- Ba4Sb2O in I4mm: r²SCAN calculated smallest direct gap 0.984 eV
- RbTlCuAuI4 in C2, +1% uniaxial strain along [100]: GGA-PBEsol energy relative to the unstrained structure 0.244 meV atom⁻¹, tension-positive uniaxial stress 0.207 GPa
- AgSnSb2 in Cmmm: r²SCAN (remark: without LO-TO splitting) maximum zone-center phonon frequency (no LO-TO splitting) 135 cm-1
- Sn2SSe in R-3m, on the lattice of Pb2SSe: AM05 calculated VBM–CBM gap 0.00 eV
- CdAlSbTe in R3m: GGA-PBEsol (remark: without LO-TO splitting) maximum zone-center phonon frequency (no LO-TO splitting) 302 cm-1
- Rb4PI in R-3m: GGA-PBEsol elastic constant C33 11.93 GPa, elastic constant C44 4.82 GPa, Poisson's ratio (Voigt–Reuss–Hill average) 0.290, longitudinal wave speed c_L in a polycrystal 2.316 km s⁻¹, polycrystalline transverse sound velocity 1.260 km s⁻¹, Debye temperature from elastic constants 114.8 K
- Zr2MgAl in Pmmm: HSE (remark: doubtful: it includes the strain energy of another functional's geometry) formation energy per atom -0.21 eV per atom
- Cd2Sn2AsP2Sb in C2: HSE calculated smallest direct gap 0.580 eV
- RbCsAg2Au2P2 in C2: PET-OMat-S (machine-learned potential) VRH shear modulus G 4.43 GPa, Hill Young's modulus E_H 12.62 GPa, maximum phonon frequency at Γ (simulation cell) 410.4 cm-1, mixing energy relative to RbCsAu4P2 and RbCsAg4P2 in the I-4m2 structure -4.497 meV atom⁻¹, Poisson's ratio (Voigt–Reuss–Hill average) 0.425, longitudinal wave speed c_L in a polycrystal 2.492 km s⁻¹
- Mg3ZrTi2Pd6 in Immm: vdW-DF2 average volume per atom 17.6 Å3/atom
- Ti4AgInN2 in P-6m2: PET-OMat-S (machine-learned potential) lowest optical phonon frequency at Γ (imaginary shown as negative) 64.61 cm-1
- TiRhCu2 in I4/mmm: r²SCAN mean density of states in a window of roughly ±0.2 eV centred on E_F 0.392 states/eV per atom, ⟨v_F⟩ 4.130 10⁵ m/s, Drude plasma energy ħω_p averaged over directions 4.327 eV, ab-plane unscreened plasma frequency 4.725 eV, c-axis unscreened plasma energy 3.391 eV, (ρλ)_avg over directions 14.36 10⁻¹⁶ Ω m²